Calculated properties

- monoclinic HfO2 [P21/c, #14], selenium substituting for oxygen (Se_O), q = 0, 3-fold coordinated O site, host O–Hf bond lengths 2.04–2.14 Å: DFT (r2SCAN) Bader charge of Hf (one atom 2.9 Å from the defect's centre) 2.63 e, Bader charge of O (one atom 3.0 Å from the defect's centre) -1.35 e, Bader charge of O (one atom 3.1 Å from the defect's centre) -1.30 e, Bader charge of Hf (one atom 3.2 Å from the defect's centre) 2.65 e, Bader charge of O (one atom 3.2 Å from the defect's centre) -1.30 e, Bader charge of Hf (one atom 3.4 Å from the defect's centre) 2.65 e